At the HSE06 on r2SCAN geometries level, an O atom (bonded to 3 In; 3.96 Å from the defect) at an O vacancy (charge 0; the missing O was bonded to 3 Ga; nearest metals Ga at 1.4 Å, Ga at 1.7 Å, Ga at 2.0 Å, Ga at 3.3 Å and Ga at 3.7 Å) in amorphous In-Ga-Zn oxide (In:Ga:Zn = 1:4:1) (remark: such values missed their lab check; a learned potential made the glass; includes a lasting rearrangement of the glass) shows a C_Q(¹⁷O) of 5.22 MHz.
At the LAK on r2SCAN geometries level, an O atom (bonded to 1 In and 2 Ga; 2.72 Å from the defect) at an O vacancy holding one H (charge -1; as H on metal; the missing O was bonded to 3 In and 1 Ga; nearest metals Ga at 2.0 Å, In at 2.3 Å, In at 2.3 Å, In at 2.4 Å and Ga at 2.8 Å) in amorphous oxide with a metal composition of In:Ga:Zn = 2:3:1 (remark: such values missed their lab check; a learned potential made the glass; it may ionize in a larger cell; metals trap two of the electrons, and in HSE06 such forms are almost never as stable as charge +1; includes a lasting rearrangement of the glass) shows a C_Q(¹⁷O) of 5.44 MHz.
At the r²SCAN level, an O atom (bonded to 2 Ga and 1 Zn at 1.83 to 1.99 Å) (the lower in coupling of 2 such) in a-GaZnO (Ga:Zn = 2:1) (defect-free quenched configuration #4) (remark: such values missed their lab check; a learned potential made the glass) shows a C_Q(¹⁷O) of 4.50 MHz and an electric-field-gradient (EFG) asymmetry η of 0.72.
At the r²SCAN level, an O atom (bonded to 4 In; 2.67 Å from the defect) at an O vacancy (charge 0; the missing O was bonded to 4 In; nearest metals In at 1.9 Å, In at 1.9 Å, In at 2.3 Å, In at 2.4 Å and In at 3.8 Å) in a-InZnO (In:Zn = 5:1) (remark: such values missed their lab check; a learned potential made the glass; it may ionize in a larger cell) shows a C_Q(¹⁷O) of -2.37 MHz and an electric-field-gradient (EFG) asymmetry η of 0.57.
At the r²SCAN level, an O atom (bonded to 3 In at 2.05 to 2.13 Å) in a-InGaO (In:Ga = 2:1) (defect-free quenched configuration #4) (remark: such values missed their lab check; a learned potential made the glass) shows a C_Q(¹⁷O) of 4.97 MHz and an electric-field-gradient (EFG) asymmetry η of 0.36.
At the r²SCAN level, an O atom (neighbours Ga at 1.81 Å (which has 4 O), Ga at 1.91 Å (4 O), Ga at 2.01 Å (6 O); 3.63 Å from the defect) at an O vacancy (charge 0; the missing O was bonded to 3 Ga; nearest metals Ga at 1.4 Å, Ga at 1.8 Å, Ga at 2.2 Å, Ga at 3.4 Å and Ga at 3.4 Å) in a-InGaO (In:Ga = 1:5) (remark: such values missed their lab check; a learned potential made the glass) shows a C_Q(¹⁷O) of 5.48 MHz and an electric-field-gradient (EFG) asymmetry η of 0.53.
At the HSE06 on r2SCAN geometries level, an O atom (bonded to 2 In and 1 Ga at 1.82 to 2.17 Å) in a-InGaO (In:Ga = 1:2) (defect-free quenched configuration #5) (remark: such values missed their lab check; a learned potential made the glass) shows a C_Q(¹⁷O) of 5.67 MHz.
According to HSE06 on r2SCAN geometries, an O atom (bonded to 3 Ga at 1.86 to 1.90 Å) (the higher in coupling of 2 such) in a-GaZnO (Ga:Zn = 1:1) (defect-free quenched configuration #3) (remark: such values missed their lab check; a learned potential made the glass) has a C_Q(¹⁷O) of 6.53 MHz.